Simulation summary

anatase TiO2 (100) (bulk I41/amd, free-standing slab, 8 cation layers), 2×1 in-plane cell, uptake of 4 HCl per face per 72 Å² by r²SCAN+rVV10 (remark: not checked against measurements; sensitive to the arrangement of H; the k-mesh can miss a band edge) => mean ionization potential (IP) of the top and bottom surfaces 7.89 eV, electron affinity E_vac − E_C (avg. of both sides) 5.67 eV, calculated band gap E_g (counting any surface states) 2.22 eV
free-standing SnO2(101) thin film (rutile, P42/mnm, 6 cation layers), 2 Cl in place of one O, substitution density 1 per 27 Å² on each surface by one-shot HSE06 on r²SCAN+rVV10 orbitals and geometries (remark: not checked against measurements; the k-mesh can miss a band edge) => mean ionization potential (IP) of the top and bottom surfaces 8.41 eV
a free-standing (011) film of 8 cation layers cut from monoclinic (P21/c) Hf0.5Zr0.5O2, Hf and Zr in alternate planes, bare by one-shot HSE06 on r²SCAN+rVV10 orbitals and geometries (remark: not checked against measurements; the k-mesh can miss a band edge) => mean ionization potential (IP) of the top and bottom surfaces 7.04 eV, electron affinity E_vac − E_C (avg. of both sides) 1.65 eV, calculated band gap E_g (counting any surface states) 5.40 eV
free-standing HfO2 slab (parent phase: polar orthorhombic Pca21, orientation: (100), cation layers: 6), P ∥ c, 1 × (O → 2 F) per face, 25 Å² cell by r²SCAN+rVV10 (remark: not checked against measurements; the k-mesh can miss a band edge) => mean ionization potential (IP) of the top and bottom surfaces 8.27 eV, electron affinity E_vac − E_C (avg. of both sides) 3.28 eV, calculated band gap E_g (counting any surface states) 4.99 eV
free-standing ZrO2 slab (parent phase: polar orthorhombic Pca21, orientation: (010), cation layers: 6), uncapped clean surfaces, c-axis polar by r²SCAN+rVV10 (remark: the same calculation in HSE06 missed its lab check; the k-mesh can miss a band edge) => mean bulk-based ionization potential (IP) of the top and bottom surfaces 7.66 eV
a free-standing (11-20) film of 6 cation layers cut from α (corundum, R-3c) Ga2O3, indexed on a 5.0 × 5.0 × 13.4 Å cell, bare by r²SCAN+rVV10 (remark: not checked against measurements; the k-mesh can miss a band edge) => mean ionization potential (IP) of the top and bottom surfaces 7.43 eV, electron affinity E_vac − E_C (avg. of both sides) 4.99 eV, calculated band gap E_g (counting any surface states) 2.45 eV
free-standing rs-MgO(100) (bulk space group Fm-3m, thickness of 8 cation layers), bare slab subjected to a biaxial strain of +2% by one-shot HSE06 on r²SCAN+rVV10 orbitals and geometries (remark: not checked against measurements; the k-mesh can miss a band edge) => mean ionization potential (IP) of the top and bottom surfaces 6.23 eV, electron affinity E_vac − E_C (avg. of both sides) 1.26 eV, calculated band gap E_g (counting any surface states) 4.97 eV
freestanding (10-10)-oriented film of wurtzite ZnO (P63mc, 3 cation layers thick), adsorbate-free by r²SCAN+rVV10 (remark: the same calculation in HSE06 missed its lab check; the k-mesh can miss a band edge) => mean bulk-based ionization potential (IP) of the top and bottom surfaces 6.38 eV
freestanding (0001)-oriented film of wurtzite GaN (P63mc, 3 cation layers thick), 2×2 cell, adsorbates: OH⁻ (positive face) and H⁺ (negative face), coverage 3 per 35 Å² on each face by r²SCAN+rVV10 (remark: not checked against measurements; sensitive to the arrangement of H; the k-mesh can miss a band edge) => ionisation energy E_I on the P+ side 6.87 eV, E_vac − E_VBM at the negative polar surface 4.45 eV, depth of the conduction band minimum below the vacuum level of the positive polar face 4.43 eV, χ (P⁻ surface) 2.01 eV, calculated band gap E_g (counting any surface states) 2.44 eV
isolated slab of 6 cation layers cleaved from bulk α-Al2O3 (corundum, R-3c) along the (11-20) plane, indices based on a 4.8 × 4.8 × 13.0 Å unit cell, F substituted for 1 O per 36 Å² on each face, 2 F per O removed by one-shot HSE06 on r²SCAN+rVV10 orbitals and geometries (remark: this method missed its lab check; the k-mesh can miss a band edge) => mean bulk-based ionization potential (IP) of the top and bottom surfaces 9.41 eV
free-standing GeO2(001) thin film (rutile, P42/mnm, 3 cation layers), clean surface, symmetry-constrained by r²SCAN+rVV10 (remark: the same calculation in HSE06 missed its lab check; keeps its phase only while its symmetry is held; the k-mesh can miss a band edge) => mean bulk-based ionization potential (IP) of the top and bottom surfaces 7.75 eV